Computed values

Calculations on the (110) surface of Zr2Co2Sn in Cmmm (3.7 Å film) with v2-sregTM yield a work function φ of 3.50 eV.